Simulation summary

[G0W0 from r2SCAN + r2SCAN relaxation energies] ZnInGaO4 (#160), N substituting for O (N(O)), substitutional site 3a, coordination number 3 with Ga ligands, mean bond length at the site 1.91 Å (remark: the host's gap may be too narrow; the carriers probably lie mostly on the host's atoms; not converged with the cell's size; not checked against measurements): acceptor level (0/-) above Ev = 2.61 eV